With HSE06 hybrid DFT, we obtain for the Ba_Hf-Ti_Hf complex in monoclinic HfO2 [P21/c] (charge -3, spin 1/2, about C1 symmetry, nucleus: Ba with 8 O at 2.39 to 3.37 Å, part of the defect, 3.64 Å from the atom with the most spin) a quadrupole coupling constant eQV_zz/h of ¹³⁷Ba of 99.8 MHz, an asymmetry parameter η of 0.81 and a Voronoi atomic spin population ρ of 0.000 electrons.